{"compound": "α-Al2O3", "space_group": "R-3c", "system": "Ge on Al's site next to Si on Al's site, charge -1, spin 1/2, about C3 symmetry, nucleus: O with 3 Al at 1.80 to 1.87 Å and 1 Ge at 2.04 Å, 2.04 Å from the atom with the most spin, mean of 3 alike", "method": "r2SCAN on HSE06 geometries", "remark": "this charge is never the stable one; in a test radical the isotropic part was over 25% off the all-electron value", "¹⁷O Fermi contact term [MHz]": 5.63, "¹⁷O anisotropic HFCC A_aniso (A∥ = A_iso + 2A_aniso) [MHz]": -3.74}
{"compound": "gas-phase CuI + CH3CH(CH3)OH ⟶ Cu(CH3CH(CH3)O) + HI", "method": "ωB97X-D3(BJ)", "r(Cu–O) for the bond formed in the first product [Å]": 1.80, "Cu-O Mayer BO (bond formed, product 1)": 0.83, "net atomic charge of Cu in the first product by Hirshfeld partitioning [e]": 0.41, "newly formed H–I bond distance in product 2 [Å]": 1.61, "Mayer bond order of the new H-I bond in the second product": 0.99}
{"compound": "AlN", "space_group": "P63mc", "system": "periodically ordered alloy containing 1 B_Al per 4 Al lattice sites, wurtzite structure, neutral Al3BN4 cell of symmetry Cm, B fills whole (0001) planes, in tension along [0001], other stresses relaxed", "method": "r2SCAN meta-GGA", "remark": "the cell distorts with no load, and only one orientation of that was followed; B has broken a bond, so the cell is no longer wurtzite", "strain energy at 15% tensile strain [meV/atom]": 265.7, "strain energy at 17.5% tensile strain [meV/atom]": 343.3, "strain energy at 18.8% tensile strain [meV/atom]": 382.1, "strain energy at 20% tensile strain [meV/atom]": 419.7}
{"compound": "diamond cubic Si", "system": "Al_Si–Sb_Si center, in its lowest form at each charge", "method": "HSE06 hybrid DFT", "relaxation volume ΔV_rel of the 0 charge state [Å^3]": 16.2, "slope of the defect formation energy versus biaxial strain in the (001) plane (tensile positive) for charge state 0 [meV/%]": -125, "minimum ∂E_form/∂ε over orientations, uniaxial tension along [110] with lateral relaxation, charge state 0 [meV/%]": -62, "strain derivative of the defect formation energy for uniaxial stress along [110] (tensile strain positive), charge state 0, maximum over defect orientations [meV/%]": -55}